Calculated properties

Q: What does r2SCAN give for Ca2ScInO5 (Cmc21)?
A: The elastic stiffness constant C44 is 35.9 GPa, the elastic stiffness constant C55 is 18.6 GPa and the elastic stiffness constant C66 is 56.3 GPa.

Task: estimate the r2SCAN result for intermetallic Ba2AuZn (#123).
Answer: CIE L* 73, a* coordinate in CIELAB color space -4, b* (CIELAB color) -2 and metric chroma C*_ab 5

Q: What does r²SCAN+rVV10 give for C6H8O4Zn (#2)?
A: The hole density-of-states effective mass is 5.0 m_e, the effective density of states for holes at T = 300 K is 2.8e+20 cm^-3 and the E(VB) − E(VB−1) is 0.09 eV.

Task: estimate the r2SCAN result for Y3BiS2 (P-3m1).
Answer: 400–700 nm absorption cross section per volume of a sphere in water in the small-particle limit 27 μm²/μm³ and 700–1350 nm absorption cross section per volume of a sphere in water in the small-particle limit 8.6 μm²/μm³

Q: What does r2SCAN give for barium silver germanide (Ba3Ag4Ge2) (#12)?
A: The mean Bader basin volume V_Bader of Ba is 28.9 Å^3, the mean Bader basin volume V_Bader of Ag is 28.8 Å^3 and the mean Bader basin volume V_Bader of Ge is 31.2 Å^3.

Q: What does r2SCAN give for CN2Sc6 (#12)?
A: The real part of the dielectric function at 633 nm is 1.9 and the imaginary permittivity ε″ at 633 nm is 8.5.

Task: estimate the r2SCAN result for intermetallic Nb6Mo5Co (#71) (remark: metallic, and in good metals electrons carry most of the heat).
Answer: K/μ 2.52, P-wave velocity V_P 5.96 km s⁻¹, shear wave velocity 3.04 km s⁻¹, mean sound velocity v_m 3.40 km s⁻¹, θ_D 399 K and minimum lattice thermal conductivity 1.0 W m-1 K-1

Q: What does r2SCAN give for intermetallic Hf3Pd12Zn (#123)?
A: The formation energy per atom is -0.8 eV per atom.

Q: What does r2SCAN give for MgZn2S3 (Imm2)?
A: The CBM effective mass is 0.23 m_e.

Q: What does r2SCAN give for intermetallic TcAuAl2 (#123)?
A: The resistivity × MFP, worst axis is 16.9 ×10⁻¹⁶ Ω m².

Task: estimate the HSE06 result for RbNaAgF6 (C2).
Answer: calculated E_g (direct) 2.24 eV

Task: estimate the r²SCAN+rVV10 result for rubidium yttrium indium chloride (Rb2YInCl6) (#14).
Answer: effective mass of electrons along the crystallographic b axis 0.70 m_e, m_e* at 2° from a 1.1 m_e and electron effective mass in a direction tilted 2 degrees from the perpendicular to the ab plane 2.1 m_e

Task: estimate the r2SCAN result for manganese iron germanide (MnFe2Ge2) (#51).
Answer: elastic stiffness constant C44 63.0 GPa, elastic stiffness constant C55 58.5 GPa and elastic stiffness constant C66 75.4 GPa

Task: estimate the r²SCAN+rVV10 result for Rb2UAs2S6 (C2/m).
Answer: shortest As–S distance 2.24 Å, shortest U–S distance 2.40 Å and shortest Rb–S distance 3.32 Å

Task: estimate the r2SCAN result for intermetallic Sc2Mg8Ag (#123).
Answer: CIE L* 81, a* coordinate in CIELAB color space 0.00, b* (CIELAB color) -2 and metric chroma C*_ab 2

Q: What does r2SCAN give for sodium lithium rhodium chloride (NaLiRhCl6) (#163)?
A: The Rh 4d partial density of states at the Fermi level per eV per Rh atom is 2.18 and the Cl 3p partial density of states at the Fermi level per eV per Cl atom is 0.41.

Q: What does r²SCAN+rVV10 give for ZrGe2F8 (C2/m)?
A: The ∂E_g/∂p is -118 meV/GPa, the calculated V(dE_g/dV) is 2.78 eV, the calculated derivative of the smallest direct gap with respect to ln V is 3.02 eV and the incompressibility K is 23.7 GPa.

Task: estimate the r²SCAN+rVV10 result for GdKPo2 (#166).
Answer: CBM effective mass 0.81 m_e

Q: What does r2SCAN give for Y(SeO3)2 (P21/c)?
A: The number of 4d electrons per yttrium atom in filled states is 1.1, the DOS-weighted average of E − E_VBM over occupied Y 4d states is -3.39 eV, the number of 4p electrons per selenium atom in filled states is 2.0, the DOS-weighted average of E − E_VBM over occupied Se 4p states is -4.84 eV, the number of 2p electrons per oxygen atom in filled states is 4.8 and the DOS-weighted average of E − E_VBM over occupied O 2p states is -2.62 eV.

Task: estimate the r2SCAN result for magnesium hydrogen selenite (#14).
Answer: bulk modulus 42 GPa

Task: estimate the r²SCAN+U shifted to the HSE06 gap result for Rb2TlVOF5 (I4mm).
Answer: n_o(589 nm) 1.61 and refractive index along the c axis at 589 nm 1.75

Task: estimate the r²SCAN+rVV10 result for Ag4Br5F2 (#12).
Answer: shortest Ag–F distance 2.29 Å and shortest Ag–Br distance 2.59 Å

Q: What does r²SCAN+rVV10 give for selenium monosulfide (#5)?
A: The mean Bader effective charge Q_B of Se is 0.09 e and the mean Bader effective charge Q_B of S is -0.09 e.

Q: What does r²SCAN+U give for Na5Fe3F14 (P4/mnc)?
A: The number of 3d electrons per iron atom in filled states is 5.5, the DOS-weighted average of E − E_VBM over occupied Fe 3d states is -5.23 eV, the number of 2p electrons per fluorine atom in filled states is 5.7 and the DOS-weighted average of E − E_VBM over occupied F 2p states is -2.30 eV.

Task: estimate the r2SCAN result for lanthanum rhodium platinum boride (LaRh2PtB) (#123).
Answer: average interband ε₂ between 800 and 2500 nm 18

Task: estimate the r2SCAN result for intermetallic Zr2Pd3Zn (#99).
Answer: average interband ε₂ between 800 and 2500 nm 19

Q: What does r2SCAN give for Ag4SeTe2 (#12)?
A: The resistivity × MFP, worst axis is 175 ×10⁻¹⁶ Ω m².

Task: estimate the r²SCAN+rVV10 result for C10H11N3O3 (#9).
Answer: K/μ 2.01, P-wave velocity V_P 4.06 km s⁻¹, shear wave velocity 2.22 km s⁻¹, mean sound velocity v_m 2.47 km s⁻¹, θ_D 356 K and minimum lattice thermal conductivity 1.1 W m-1 K-1

Task: estimate the r2SCAN result for Co2NbIn (P4/mmm).
Answer: real part of the dielectric function at 633 nm 14 and imaginary permittivity ε″ at 633 nm 25

Q: What does r2SCAN give for intermetallic TiTa2Al2 (#127)?
A: The average interband ε₂ between 800 and 2500 nm is 25.

Q: What does r²SCAN+rVV10 give for Cu5S2Se (#139)?
A: The hyperbolic bandwidth is 0.24 eV and the average interband ε₂ between 800 and 2500 nm is 4.1.

Task: estimate the r2SCAN result for zirconium gallium antimonide (Zr2GaSb3) (#115).
Answer: CIE L* 73, a* coordinate in CIELAB color space 0.00, b* (CIELAB color) -5 and metric chroma C*_ab 5